Computed values

According to r2SCAN+rVV10, OsIr2 (Cmcm) has a magnetization M of 0.00 μB per atom.